orthorhombic TaCoTe5 (Cmcm, No. 63) by HSE06 (remark: doubtful: it includes the strain energy of another functional's geometry) → enthalpy of formation -0.28 eV/atom